## AuCo2S4 (I41/amd, tetragonal), neutral cobalt monovacancy (V_Co), 28-atom host supercell
r²SCAN results
average nearest-neighbor outward relaxation at the defect site: 0.081 Å
maximum host-atom displacement: 0.147 Å

## Pt2MoSiGe2 (Pmc21, orthorhombic)
PBEsol results
lowest Γ-point phonon frequency excluding acoustic modes (imaginary reported as negative): 71.01 1/cm

## Sc7Rh2Se2 (Imm2)
r²SCAN+SOC results
remark: doubtful: it includes the strain energy of another functional's geometry
formation energy: -1.1 eV atom⁻¹

## Pt3VS8 (P-3m1, trigonal)
r²SCAN+rVV10 results
electronic density of states near the Fermi level (within about 0.4 eV): 0.262 states/eV per atom
spin polarization near the Fermi level: 68.60 %
max. atomic spin moment ms: 1.373 Bohr magnetons

## cobalt(II) pyrovanadate(010) slab (C2/m, monoclinic), 4.2 Å thick film
HSE06 results
E_vac − E_CBM: 3.4 eV

## Zn4Ba3Ge2(110) slab (C2/m, monoclinic), 8.2 Å thick film
PET-MAD-S 1.6 (machine-learned potential) results
γ_surf: 0.8 J/m²

## Ga2Ni2Sr(100) slab (P4/nmm, tetragonal), 8.4 Å thick film
OFR2 results
calculated bandgap energy: 0.0 eV

## Al2Pd5Y(100) slab (I4/mmm, tetragonal), 10.2 Å thick film
HSE06 results
calculated bandgap energy: 0.0 eV

## ordered ScGa0.5Al0.5O3 (R-3, rhombohedral)
HSE06 results
volume: 10 Å3/atom

## ordered InP0.5Sb0.5 (Pm, monoclinic), neutral phosphorus monovacancy (V_P) (site 1 of 3), 24-atom host supercell
HSE06 results
remark: doubtful
total spin magnetic moment of the cell: 0.000 Bohr magnetons
max. atomic spin moment ms: 0.000 Bohr magnetons

## Hf5CN4(110) slab (C2/m, monoclinic), 6.0 Å thick film
LDA results
remark: doubtful: it includes the strain energy of another functional's geometry
γ_surf: 3.4 J/m²

## HfTi2SiO8 (Imm2), neutral Ti vacancy (site 2 of 2), 48-atom cell
r²SCAN+D3(BJ) results
calculated largest energy gap near the Fermi level: 2.025 eV
calculated occupied-unoccupied gap: 0.056 eV